Simulation summary

According to DFT (r2SCAN), AgSbS (No. 31) has a lowest zone-center optical phonon frequency (negative if imaginary) of 37.01 cm⁻¹.

According to DFT (LDA), Ta4GaSi (No. 97) has a density of states within about 0.2 eV of the Fermi energy of 0.569 states/eV per atom.

According to DFT (PBEsol), Mg3BAsO3 (P63/mmc) has a lowest zone-center optical phonon frequency (negative if imaginary) of -250.0 cm⁻¹.

At the DFT (PBEsol) level, ZrTa2 (No. 227) shows a V/N of 19.6 A^3/atom.

According to r2SCAN+D3(BJ)-ATM+SOC, LuPd2Ag (P4/mmm) has a formation energy from the elements of -0.75 eV/atom.

At the PBEsol on HSE06 bands + SOC level, rhombohedral boron nitride (at 2 GPa) shows an orientation-averaged electron mobility at room temperature of 287.2 cm2/V·s, a mobility of electrons within the basal plane at room temperature of 337.4 cm2/V·s, a mobility of electrons parallel to the c axis at room temperature of 186.7 cm2/V·s, a hole mobility μh at room temperature (averaged over directions) of 139.4 cm2/V·s, a μh (⊥ c, 300 K) of 191.4 cm2/V·s and a μh (∥ c, 300 K) of 35.49 cm2/V·s. Experiment gives BN (cubic, F-43m) a hole mobility of 500 cm²/(V s) (5e+18 carriers per cm³, Hall mobility, p-type) and a hole mobility of 500 cm²/(V s) (300 K, p-type, acceptor concentration 5e18 cm-3). Experiment gives BN (cubic, F-43m) at ambient pressure an electron mobility of 200 cm²/(V s) (300 K) and a hole mobility of 500 cm²/(V s) (300 K). Experiment gives BN (zincblende, F-43m) an electron mobility of 200 cm²/(V s) (n-type, highest achieved, donor density 6e16 cm-3).

According to DFT (LDA), Mg2Y (No. 139) has a density of states within about 0.2 eV of the Fermi energy of 0.926 states/eV per atom, a mean Fermi velocity ⟨vF⟩ of 4.261 10⁵ m/s, a polycrystalline shear modulus in the Voigt-Reuss-Hill approximation of 22.77 GPa, a Hill Young's modulus EH of 58.08 GPa, a stiffness matrix element C11 of 61.16 GPa and a stiffness matrix element C12 of 27.99 GPa.

At the DFT (LDA) level, InGaAl2Sb4 (No. 8) (remark: doubtful: it includes the strain energy of another functional's geometry) shows a formation energy from the elements of -0.12 eV/atom.

According to DFT (PBEsol), Ga3PAsSb (No. 8) has a Debye temperature derived from elastic moduli of 317.5 K.

According to HSE06+D3(BJ), Na2HOCl (No. 99) has a V/N of 14.6 A^3/atom.

According to DFT (PBEsol), RbAuH2I4 (No. 23) (on the lattice of RbAgH2I4) has a computed direct gap Eg,dir of 2.349 eV.

At the vdW-DF-cx level, RbK2TlCl4 (No. 10) shows a lowest zone-center optical phonon frequency (negative if imaginary) of 34.94 cm⁻¹.